cubic NiBiSe [P213] / r2SCAN / formation energy: -0.2 eV/atom
UB2C [Pmma] / HSE06 (remark: doubtful: it includes the strain energy of another functional's geometry) / formation energy: -0.4 eV/atom
monoclinic Ni2V2O7 [C2/c] / PBEsol (remark: not the ground state) / formation energy: -1.7 eV/atom
cubic ZrNiCu4 [F-43m] / r2SCAN+rVV10 / formation energy: -0.2 eV/atom
Cs2KRbTeSe5 [Cm] / HSE06 / formation energy: -0.9 eV/atom
tetragonal Ta2NbGe2 [P4/mbm] / vdW-DF2 / formation energy: 0.0 eV/atom
TaNbMoMn [F-43m] / SevenNet-0 (machine-learned potential) / formation energy: -0.1 eV/atom
IrRuRh3Pt2 [Cm] / r2SCAN+SOC / formation energy: 0.0 eV/atom
rhombohedral VTa2NbC4 [R3m] / PET-MAD-S 1.6 (machine-learned potential) / formation energy: -0.7 eV/atom
hexagonal RuIr2Co9 [P-6m2] / r2SCAN (remark: doubtful: it includes the strain energy of another functional's geometry) / formation energy: 0.1 eV/atom
orthorhombic SrLa7 [Immm] / r2SCAN+SOC (remark: doubtful: it includes the strain energy of another functional's geometry) / formation energy: 0.0 eV/atom
orthorhombic DyWB4 [Pbam] / PBEsol / formation energy: -0.6 eV/atom
L12 PdCu3 / HSE06 (remark: doubtful: it includes the strain energy of another functional's geometry) / formation energy: -0.2 eV/atom
orthorhombic NbCoP [Pnma] / r2SCAN / formation energy: -0.9 eV/atom
monoclinic PdGeSe4 [P2/m], freestanding sheet, 1 layer / PET-MAD-S 1.6 (machine-learned potential) (remark: doubtful: it includes the strain energy of another functional's geometry) / formation energy: -0.2 eV/atom
orthorhombic BaPtPdAl2 [Cmme] / r2SCAN+SOC (remark: doubtful: it includes the strain energy of another functional's geometry) / formation energy: -0.8 eV/atom